Co₂Cu₂In₃Sb₃ in P3m1, gallium incorporated on the cobalt sublattice (Ga_Co) (next to 1 Cu, 1 In and 6 Sb), sublattice concentration 1/6 by HISS -> density of electronic states g(E) within roughly 0.4 eV on either side of the Fermi level 0.303 states/eV per atom
TiHf₂Se₂Te₄ in C2/m, 2D form, 2 ML by vdW-DF3-opt2 -> density of electronic states g(E) within roughly 0.2 eV on either side of the Fermi level 0.287 states/eV per atom
ZnCa₄Ba in P4/mmm, neutral boron in an interstitial position (Bᵢ), cell size N_atoms = 24 by r2SCAN+SOC -> density of electronic states g(E) within roughly 0.4 eV on either side of the Fermi level 1.038 states/eV per atom
CdSO4 in Cmcm, N substituting for O (2-fold site), 1 in 24 by r2SCAN -> a 5.356 Å, lattice parameter b 8.218 Å, unit cell dimension c 7.205 Å, mean distance between the dopant and the closest atom 1.563 Å, per-atom volume change ΔV/V0 0.496 %
GaPd₂La in R3̄m, (112̄0)-oriented surface, 6.6 Å thick by TM (remark: doubtful: it includes the strain energy of another functional's geometry) -> surface energy σ 1.39 J/m²
PdTe2 in P-3m1, Se substituting for Te, 1 in 36 by r2SCAN -> average bond length at the dopant site (3 nearest neighbors) 2.603 Å, per-atom volume change ΔV/V0 -0.451 %
BSe in Fmm2, 2D form, 2 ML by v2-sregTM (remark: doubtful) -> me* 0.31 m_e
ordered ZrBr₁.₅Cl₁.₅ in P6̄2m, neutral vacant zirconium site (Va_Zr), cell size N_atoms = 24 by rVV10 -> density of electronic states g(E) within roughly 0.4 eV on either side of the Fermi level 0.026 states/eV per atom
ZrHf₂S₄Se₂, neutral vacant sulfur site (Va_S) (site 3 of 4) in a sheet, cell size N_atoms = 27 by HSE12 (remark: doubtful) -> conduction band minimum below the vacuum level 4.54 eV
ordered Mg₀.₂₅Zn₀.₇₅Se₀.₁₂₅S₀.₃₇₅Te₀.₅ in Fmm2 by PBEsol -> calculated E_gap 1.28 eV
Ba8La in I4/mmm, neutral Ba vacancy (next to 11 Ba and 1 La), 27-atom cell, La-rich by HSE06 (remark: doubtful: it includes the strain energy of another functional's geometry) -> formation energy 1.13 eV
Al₆PAsSb₄ in P1, neutral aluminum on the phosphorus site (Al_P), vs. pure elements, 48 atoms/cell by PET-OMat-S (machine-learned potential) -> formation energy 2.96 eV